Simulation summary

With PBEsol, we obtain for a (1 0 0)-oriented surface of AuHf4Zn (C2/m) (22.7 Å thin film) a density of states within about 0.2 eV of the Fermi level of 1.013 states/eV per atom.

Calculations on a (110) slab of AlAuGa (~11 Å thick, outermost Al replaced by In) with PBEsol yield a density of states within about 0.2 eV of the Fermi level of 0.330 states/eV per atom.

With PBE, we obtain for a (11-20)-oriented surface of N2NbZr (P-6m2) (9.1 Å thin film) a density of states within about 0.2 eV of the Fermi level of 0.552 states/eV per atom.

Calculations on Ag2Sr (Imma) with RPBE yield a density of states within about 0.2 eV of the Fermi level of 0.363 states/eV per atom.